| Crystal | Space group | Theory | Cell volume per atom [Å3/atom] |
|---|---|---|---|
| intermetallic LuNbAl4 | F-43m | r²SCAN-L | 17.1 |